According to GGA-PBEsol, o-Hf0.5Zr0.5O2 (Pca2₁, polar) with 1.56% of O sites vacant and uncompensated ((001) epitaxial film, biaxial strain of +2%, alloy modelled by one Hf16Zr16O63 SQS, spatially uniform switching by oxygen transit through the metal planes, via Pbcm) (remark: not checked against measurements) has a switching barrier of 139.2 meV per formula unit, an energy of the reversed state relative to the start, with the dopants left in place of -0.3 meV per formula unit and a spontaneous polarization (half the charge switched along c) of 68.4 μC/cm².
At the HSE06-D3//r2SCAN+rVV10 level, aniline adsorbed on Si(100)-(2×1), with one Br on each dimer atom (undissociated, 0.85 molecules/nm²) (remark: not checked against measurements) shows an adsorption energy (negative if bound) of -0.51 eV.
According to RPBE on PBEsol geometries, W substituting for Ti at an ⟨a⟩-type edge dislocation on the prismatic plane in Ti (titanium) (P6_3/mmc, No. 194) (dislocation with 1/3⟨11-20⟩ Burgers vector on the (1-100) slip plane, line sense along [0001], supercell length 9.2 Å per defect along the line) (remark: the same calculation in r2SCAN missed its lab check in other metals) has a binding energy to the dislocation (positive if they attract) of 0.68 eV.
According to r2SCAN+rVV10//rev-vdW-DF2, scission of SiH3CH3* into CH3* and SiH3* on Si-terminated MoSi2 (112) in its tetragonal form, precovered with 16.9 F atoms per nm² (cell cross-section 1.24 nm^2) (remark: the same calculation in rev-vdW-DF2 missed its lab check on clean surfaces' barriers; the surface itself rearranges; the layer rearranges into a higher form than its reference, and a lower one may exist; the layer has a lower arrangement that the search missed; may include a further rebuilding of the surface) has a reverse activation barrier from the separately adsorbed products of 2.79 eV.
At the rev-vdW-DF2 level, an ordered monolayer of the thiol C11H24OS (R-SH → RS* + ½ H2, R = 11-hydroxyundecyl) on pristine (111) facet of Au (molecules packed at 3.92 per nm², 2 to a cell) (remark: this kind of calculation missed its lab check; without the metal adatoms that real thiolates bind; such tilts were far too large; without the herringbone reconstruction) shows a mean tilt of the tails from the surface normal of 48 degrees.
According to r2SCAN+rVV10, non-polar orthorhombic (Pbcn) HfO2 with Ca on 6.25% of the cation sites and Nb on 12.5% of the cation sites (stress-free, one quasi-random Hf26Nb4Ca2O64 cell) has an effective coordination number of O of 2.8 and a mean bond length of O of 2.069 Å.
At the r2SCAN-D4/SMD//B3LYP-D4 with no outer waters level, the aqueous complexation reaction [Cd(C3H4N2)(H2O)5]2+ + C3H4N2 = [Cd(C3H4N2)2(H2O)4]2+ + H2O (ligand, in any protonation state: pyrazole) (remark: the same calculation in ωB97M-V/SMD missed its lab check; the method's mean absolute error on like measurements is 10.1 log units) shows a log10 of the binding constant at 25 °C of 1.4.
At the GGA-PBEsol level, the band of the rock of CH3 bonded to N (the 3rd highest in wavenumber of 3 such; one mode per cell) at the reacting site after the step SiMe3(NMe2) → SiMe3* + NMe2* on clean GaN(10-10) (supercell cross-section 1.0 nm²) (remark: the product may have lower forms) shows a harmonic wavenumber of 1023 cm-1.
According to HISS + transition-state theory with r2SCAN prefactors, oxygen vacancy in amorphous In–Ga–Zn–O (In:Ga:Zn = 1:1:2) (N = 162 atoms, sample 2) (remark: a learned potential made the glass; not checked against measurements) has a log10 of the diffusivity's Arrhenius prefactor in cm²/s (charge +2, 100 to 400 °C) of -1.7.
According to r2SCAN on HSE06 geometries, Ag on Zn's site next to S on O's site in wurtzite ZnO (P63mc) (charge 0, spin 1/2, about C3v symmetry, nucleus: S with 3 Zn at 2.27 Å and 1 Ag at 2.32 Å, part of the defect, 2.32 Å from the atom with the most spin) has a quadrupole coupling eQVzz/h of ³³S of -17.6 MHz and a net spin on the atom (in its Voronoi cell) of 0.297 electrons.
According to r²SCAN, an O atom (bonded to 2 In and 1 Ga; 2.70 Å from the defect) at interstitial H (charge -1; as H on metal; nearest metals Ga at 1.6 Å, Zn at 1.8 Å, Ga at 2.8 Å, Ga at 2.9 Å and In at 3.1 Å) in amorphous In-Ga-Zn-O (In:Ga:Zn = 1:4:1) (remark: not checked against measurements; a learned potential made the glass; usually not the lowest form at this charge; includes a lasting rearrangement of the glass; without the cell's charged background, about 0.2 eV higher per unit of positive charge; with the core hole its sign may differ) has an initial-state O 1s binding-energy shift (relative to its element's mean in the defect-free film) of -0.11 eV and an initial-state O 1s binding-energy shift (relative to the same atom without the defect) of -0.34 eV.
At the LAK on r2SCAN geometries level, a Zn atom (bonded to 4 O; to 5 O without the defect; 3.91 Å from the defect) at two interstitial H from a split H2 (charge 0; as one H on metal and a hydroxyl; the metals nearest to either H are Zn at 1.7 Å, Zn at 1.8 Å, Ga at 2.3 Å, Zn at 2.5 Å and In at 2.7 Å) in amorphous In-Ga-Zn oxide (In:Ga:Zn = 1:3:6) (remark: such values missed their lab check; a learned potential made the glass) shows a quadrupole coupling C_Q of ⁶⁷Zn of 48.6 MHz.